## Mg2Ga2PN [Imma]
DFT (LDA) results
remark: doubtful: the cell and its end members may not have kept one structure
energy relative to the composition-weighted average of MgGaN and MgGaP in their P4/nmm forms: 126.6 meV per atom